DFT results

the reaction (CH3)3CNH2* → CH3C(CH2)(CH3)NH2* + H* on Mo(110) precovered with 3.6 N(CH3)2 per nm², 1.12 nm² cell by RPBE//rev-vdW-DF2 (remark: the layer rearranges into a higher form than its reference, and a lower one may exist) => apparent activation barrier, referenced to the gas-phase reactant 2.60 eV, change in apparent activation energy relative to the clean surface, both measured from the gas phase 2.10 eV
hydroxylated monoclinic-phase ZrO2(-111) slab with 2.3 on-top OH, 2.3 bridging OH and 2.3 H2O per nm², reaction O-H* + MgCp2 → O-Mg(C5H5)* + CpH (first ligand exchange), 1.33 nm² cell by rev-vdW-DF2//r2SCAN+rVV10 (remark: r2SCAN+rVV10 missed its lab check on barriers; a higher saddle may lie on the way) => ETS relative to separated reactants -0.78 eV, ΔE‡_rev (adsorbed products) 0.72 eV
Mg1 Se8 Zn7 (space group F-43m, #216), P on the Zn site, an ordered alloy, on the 24g site with 4 Se neighbours at a mean 2.46 Å by DD-RSH-CAM => P–Se nearest-neighbour bond length for charge 0 2.41 Å, P dopant offset from the lattice site at q = 0 0.78 Å, P–Se nearest-neighbour bond length for charge -1 2.42 Å, P dopant offset from the lattice site at q = -1 0.86 Å
non-crystalline In-Ga oxide of metal composition In:Ga = 2:1, O atom (bonded to 3 In and 1 Ga; 3.30 Å from the defect) at an O vacancy holding two H (charge +2; as one H on metal and a hydroxyl; the missing O was bonded to 2 In and 2 Ga; nearest metals Ga at 1.9 Å, In at 2.2 Å, In at 2.3 Å, Ga at 3.3 Å and Ga at 3.5 Å) by r2SCAN meta-GGA (remark: not checked against measurements; a learned potential made the glass; without the cell's charged background, about 0.2 eV higher per unit of positive charge; with the core hole its sign may differ) => initial-state O 1s core-level binding energy shift relative to the O average in the defect-free film 0.32 eV, O 1s binding energy shift in the initial-state approximation, relative to the same atom without the defect 0.13 eV
clean Ge(100)-p(2×2) with buckled dimers, N atom (bonded to 2 C and Hf) of intact adsorbed HfCp(NMe2)3, coverage 0.78 per nm² by HSE06 ΔSCF on r2SCAN+rVV10 geometries (remark: not checked against measurements; partly dissociated, with a bond stretched by over 18%) => nitrogen 1s core-electron binding-energy shift relative to N bonded to 2 C and Hf in gaseous HfCp(NMe2)3, averaged over 3 such atoms 0.06 eV
rutile TiO2, Ir on the Ti site, net spin 2 μB at charge +1 and 1 μB at charge 0 by HISS (remark: depends on the cell's size) => offset ΔQ of the potential energy curve minima for charge states +1 and 0 1.14 amu^½ Å, largest atomic displacement between the +1 and 0 charge states 0.06 Å
amorphous InGaZnO4 capped with amorphous Al2O3, Ga atom (bonded to 4 O at 1.80 to 1.89 Å; 1.2 Å from the defect's centre; 0.8 Å into the amorphous InGaZnO4 from the interface) at an O vacancy with added 2 H (charge +4; 1.9 Å into the amorphous InGaZnO4 from the interface) in a stack by HSE06 ΔSCF (remark: atoms' shifts narrowly missed their lab check; one small model of the interface; includes a wider rearrangement of the stack; atoms move off their sites; the passivant doesn't stay bonded at the defect) => Ga 2p BE shift (reference: mean peak position inside the amorphous InGaZnO4, defect absent) 1.84 eV
aqueous etch step in which acetic acid breaks the Zr-O bond of the ZrO2 model cluster Zr(OH)3-OZr(OH)3, 3 further explicit waters, etchant at 1 mol/L, a path on which the metal first binds the new group by ωB97M-V/SMD//B3LYP-D4 (remark: this method missed its lab check; in ωB97M-V/SMD it lies below a neighboring minimum, so is no barrier from that side; includes the metal's uptake of water; the metal may hold too few waters; forms with a further bridge, which can be much lower, were left out) => relative free energy of the second transition structure (H transfer) at 25 °C, with the sum of the isolated reactants set to zero -87.6 kJ/mol
monoclinic HfO2 (space group P2_1/c, #14), pair made of In on the Hf site and N on the O site, charge -1, spin 1/2, on the O site with 3 Hf at a mean 2.08 Å, about C1 symmetry, nucleus: Hf with 6 O at 2.04 to 2.25 Å and 1 N at 2.16 Å, 2.16 Å from the atom with the most spin by DD-PBE0 on HSE06 geometries (remark: this charge is never the stable one; the isotropic part lacks core polarization) => isotropic hyperfine coupling constant of ¹⁷⁷Hf -22.9 MHz, ¹⁷⁷Hf anisotropic hyperfine parameter b (A∥ = a + 2b) -0.62 MHz
periclase (MgO), Ag on the Mg site, net spin 1 μB at charge 0 and 0 μB at charge -1 by r2SCAN meta-GGA (remark: such values missed their lab check) => free-to-bound emission linewidth at 0 K (electron capture in charge state 0) 0.71 eV, full width at half maximum of the emission band at 0 K for hole capture at charge -1 0.59 eV
amorphous oxide with a metal composition of In:Ga:Zn = 5:1:3, O atom (bonded to 2 In and 2 Zn; to 2 In and 1 Zn without the defect; 2.51 Å from the defect) at an O vacancy holding two H (charge 0; as two H on metals; the missing O was bonded to 2 In and 2 Zn; nearest metals In at 2.1 Å, Zn at 2.3 Å, In at 2.4 Å, Zn at 2.6 Å and Zn at 3.7 Å) by r2SCAN meta-GGA (remark: such values missed their lab check; a learned potential made the glass) => C_Q(¹⁷O) 2.43 MHz, η (EFG) 0.57
AuAl2 (space group Fm-3m), P trapped at a vacancy of Au, P next to 8 Al by r2SCAN meta-GGA (remark: rough, from a coarse k-mesh) => trace of the relaxation volume tensor -5.3 Å3
(0001) surface of β-Si3N4 bearing 6.0 NH2 and 6.0 NH per square nanometer, band of the antisymmetric N-H stretch of weakly hydrogen-bonded NH2 bonded to Si (2 modes per cell) at the reacting site after the step N-MoF5* + NH3 → N-MoF4(NH2)* + HF (earlier: MoF6 binds at N-H and loses F as HF; one surface proton had also moved), 1.5 nm² cell by r2SCAN+rVV10 (remark: such values missed their lab check in r2SCAN+rVV10; the product may have lower forms) => mean harmonic wavenumber weighted by IR intensity 3602 cm^-1, harmonic frequency of the deuterated isotopologue (D replacing H) 2654 cm^-1
Si(100)-(2×1):F with F–Si–Si–F dimers, C atom (bonded to 3 H and N; C-N 1.47 Å; one of 2 alike) of intact adsorbed Zr(NMe2)4, coverage 0.85 per nm² by r2SCAN ΔSCF on r2SCAN+rVV10 geometries (remark: its lab check passed, but had no case like this; at best metastable, as a reacted form is lower) => binding energy Eb of the carbon 1s level with respect to the vacuum level of the surface without adsorbates (calibrated to one measured line) 291.52 eV
Pt substituting for Ni in amorphous Ni50Zr50, mean over sites by r2SCAN meta-GGA (remark: not checked against measurements; a learned potential made the glass; only 2 sites gave a value; sites were chosen for an easy hop of the host's atom) => binding energy to a neighboring Ni vacancy (positive = attractive) 0.11 eV, Em into a neighbouring V_Ni 0.32 eV
the reaction CH3CH(CH3)NCHCHNC(CH3)CH3* → CH3CH(CH3)NCHCHNC(CH2)CH3* + H* on Ni/Si-terminated NiSi(010) (axes b < a < c) by r2SCAN+rVV10//rev-vdW-DF2 (remark: not checked against measurements) => reaction energy relative to isolated adsorbed species, without coadsorbate interactions -0.39 eV